{"formula": "Gd2MgCo2", "sg": "Cmmm, #65", "xc": "DFT (r2SCAN)", "ρ [g cm⁻³]": 6.84, "E_hull (compound itself excluded from the hull) [meV atom⁻¹]": 15, "crystal binding energy relative to isolated atoms [eV atom⁻¹]": 3.93, "DOS(EF) [per eV per atom]": 0.69}
{"formula": "Cu2B2TeS3", "sg": "C2, #5", "xc": "DFT (r2SCAN)", "ρ [g cm⁻³]": 4.90, "E_hull (compound itself excluded from the hull) [meV atom⁻¹]": 119, "crystal binding energy relative to isolated atoms [eV atom⁻¹]": 4.15}
{"formula": "SnC2O4", "sg": "C2/c, #15", "xc": "r2SCAN+rVV10", "ρ [g cm⁻³]": 3.68, "E_hull (compound itself excluded from the hull) [meV atom⁻¹]": 170, "crystal binding energy relative to isolated atoms [eV atom⁻¹]": 5.59}
{"formula": "CuCd2BSe4", "sg": "I-42m, #121", "xc": "r2SCAN+rVV10", "ρ [g cm⁻³]": 5.77, "E_hull (compound itself excluded from the hull) [meV atom⁻¹]": 83, "crystal binding energy relative to isolated atoms [eV atom⁻¹]": 3.37}
{"formula": "BaGe3O4", "sg": "P-62c, #190", "xc": "DFT (r2SCAN)", "ρ [g cm⁻³]": 5.12, "E_hull (compound itself excluded from the hull) [meV atom⁻¹]": 110, "crystal binding energy relative to isolated atoms [eV atom⁻¹]": 4.93}
{"formula": "matlockite-type SrClF", "sg": "P4/nmm, #129", "xc": "DFT (r2SCAN)", "ρ [g cm⁻³]": 3.97, "E_hull (compound itself excluded from the hull) [meV atom⁻¹]": -57, "crystal binding energy relative to isolated atoms [eV atom⁻¹]": 4.93}
{"formula": "V2Te2O9", "sg": "Fdd2, #43", "xc": "DFT (r2SCAN)", "ρ [g cm⁻³]": 4.80, "E_hull (compound itself excluded from the hull) [meV atom⁻¹]": -2, "crystal binding energy relative to isolated atoms [eV atom⁻¹]": 4.86}
{"formula": "Cd3Zn2TeSe4", "sg": "Imm2, #44", "xc": "DFT (r2SCAN)", "ρ [g cm⁻³]": 5.55, "E_hull (compound itself excluded from the hull) [meV atom⁻¹]": 32, "crystal binding energy relative to isolated atoms [eV atom⁻¹]": 2.58}
{"formula": "Ta4Fe3", "sg": "P6/mmm, #191", "xc": "DFT (r2SCAN)", "ρ [g cm⁻³]": 14.12, "E_hull (compound itself excluded from the hull) [meV atom⁻¹]": 17, "crystal binding energy relative to isolated atoms [eV atom⁻¹]": 6.61, "DOS(EF) [per eV per atom]": 0.72}
{"formula": "MgZnSn", "sg": "F-43m, #216", "xc": "DFT (r2SCAN)", "ρ [g cm⁻³]": 5.34, "crystal binding energy relative to isolated atoms [eV atom⁻¹]": 2.27, "DOS(EF) [per eV per atom]": 0.192}
{"formula": "CaAsI", "sg": "P21/m, #11", "xc": "DFT (r2SCAN)", "ρ [g cm⁻³]": 4.39, "E_hull (compound itself excluded from the hull) [meV atom⁻¹]": 23, "crystal binding energy relative to isolated atoms [eV atom⁻¹]": 3.43, "DOS(EF) [per eV per atom]": 0.06}
{"formula": "MgNi4As2", "sg": "P42/mnm, #136", "xc": "DFT (r2SCAN)", "ρ [g cm⁻³]": 7.30, "E_hull (compound itself excluded from the hull) [meV atom⁻¹]": 11, "crystal binding energy relative to isolated atoms [eV atom⁻¹]": 4.05, "DOS(EF) [per eV per atom]": 0.50}